DFT results

According to PBEsol on rescaled r2SCAN geometries (VASP), interstitial Li at the coherent twin boundary on (111) in BP (F-43m) (a rotation twin, charge +1) (remark: not checked against measurements; uncertain by about 0.005 eV from the potential step across the fault) has a minimum segregation energy over sites in the planar fault, for the side of the polar fault on which the defect has the lower energy, negative if bound to the fault of -0.002 eV.
At the r2SCAN+rVV10 on rescaled rev-vdW-DF2 geometries level, the Sc-terminated ScSi(010) slab with I substituted at one Sc site 2.6 Å below the surface (lattice parameters c < a < b) (remark: the same calculation in rev-vdW-DF2 missed its lab check on pure metals; reference state: run without spin, though it may be magnetic; reference state: metastable, as a structure with a displaced host atom lies lower) shows a segregation energy relative to the equivalent site 4.8 Å below the surface (negative if this site is favored) of -0.04 eV.
According to BEEF-vdW on rescaled rev-vdW-DF2 geometries, substitutional H at the Co site 0.9 Å below the Co/Si-terminated CoSi(100) surface (side-of-vacancy site for H, vacancy formation energy included) (remark: the same calculation in rev-vdW-DF2 missed its lab check on pure metals) has a segregation energy relative to the equivalent site 4.3 Å below the surface (negative if this site is favored) of -0.87 eV.
According to RPBE on r2SCAN geometries, C on an interstitial site at the deformation-type I2 stacking fault on (0001) in hafnium (P63/mmc) (remark: not checked against measurements) has a segregation energy at the lowest-energy site in the fault (negative = bound) of -0.090 eV.